DFT results

crystal  space group  theory  computed energy band gap [eV]
CsSrInBr6  P312  r²SCAN  3.39
Nb2WVC4  P3m1  GGA-PBEsol  0.00
BeZnTe2  P-4m2  DD-r²SCANH  2.79
Cu2GaScTe4  I-4  GW (G₀W₀@r²SCAN)  1.29